DFT results

| crystal | system | functional | remark | result |
|---|---|---|---|---|
| OH-terminated amorphous HfO2 (6.7 OH nm⁻²) | reaction O-H* + HfCp(OMe)3 → O-Hf(C5H5)(OMe)2* + MeOH (HfCp(OMe)3 = (cyclopentadienyl)trimethoxohafnium) at a full inhibitor layer of (dimethylamino)trimethylsilane (bound by SiMe3(NMe2) + H* → SiC3H9* + C2H7N; 2.5 per nm²), surface cell area 1.19 nm² | ωB97M-V//r2SCAN+rVV10 | not checked against measurements; one patch of a glass that a learned potential made | transition-state energy (relative to the separated reactants) -0.03 eV; activation barrier (from the adsorbed state) 0.99 eV; shift of the transition-state energy by the inhibitor (inhibited less uninhibited surface, each at its best site) 2.02 eV; reaction energy (from the separated reactants to the adsorbed products) -0.39 eV; reaction energy (from the separated reactants to the separated products) -0.22 eV |
| model SiOCH: methylated a-SiO2, 2.8 Si-CH3 nm⁻², 1.4 OH nm⁻² | reaction O-[C3H9Si]* + Si(OH)(OtBu)3 → O-Si(OtBu)3* + [C3H9Si]OH (Si(OH)(OtBu)3 = tris(tert-butoxy)(hydroxy)silane) at a full inhibitor layer of (dimethylamino)trimethylsilane (bound by SiMe3(NMe2) + H* → SiC3H9* + C2H7N; 0.7 per nm²), 1.45 nm² periodic slab, gas held at 10 Pa | transition-state theory on ωB97M-V//r2SCAN+rVV10 | not checked against measurements; a higher saddle may lie on the way; from a constrained structure, not a true saddle; one patch of a glass that a learned potential made; the slab may have a lower form; with estimated vibrations | log10 of the net rate per site in s⁻¹, ignoring competing reactions (150 °C) -29.9; log10 of the net rate per site in s⁻¹, ignoring competing reactions (250 °C) -24.9; log10 of the net rate per site in s⁻¹, ignoring competing reactions (350 °C) -21.5 |